In$_2$Ga$_3$AlAs$_6$ (P1), (001) in-plane biaxial strain of -1.2%; PET-OMAD-S (machine-learned potential); V/N 24.0 Å3/atom
CdZn3S4 (P3m1), +1.6% uniaxial strain along [0001]; MACE-MPA-0 (machine-learned potential); V/N 21.8 Å3/atom